Computed values

cubic MgZrNi2 (No. 225) was studied in PBEsol+SOC, where its density of states within about 0.2 eV of the Fermi level equals 0.715 states/eV per atom and its mean Fermi velocity equals 4.493 10⁵ m/s.

Within DFT-r2SCAN, cubic RuPdGaAl (No. 216) is found to have a density of states within about 0.2 eV of the Fermi level of 0.361 states/eV per atom, a mean Fermi velocity of 4.902 10⁵ m/s, a Drude plasma energy (mean over directions) of 4.950 eV and a resistivity times mean free path, ρλ (mean over directions) of 14.09 10⁻¹⁶ Ω m².

Within rev-vdW-DF2, rhombohedral Ti2GaN (No. 166) (under 10 GPa pressure) is found to have a density of states within about 0.2 eV of the Fermi level of 0.379 states/eV per atom and a mean Fermi velocity of 3.566 10⁵ m/s.

Within DFT-r2SCAN, MgAl2Ge2 (P-3m1) is found to have a density of states within about 0.2 eV of the Fermi level of 0.090 states/eV per atom.